Cu2CdCl4 [P-42m] / r²SCAN (remark: doubtful) / one-third of the trace of the high-frequency dielectric tensor: 3.824 / directionally averaged long-wavelength refractive index: 1.956
ZnSiPSb [Cc], +1.5% biaxial strain in the (001) plane, other dimensions held / PBEsol (remark: doubtful) / one-third of the trace of the high-frequency dielectric tensor: 14.62 / directionally averaged long-wavelength refractive index: 3.823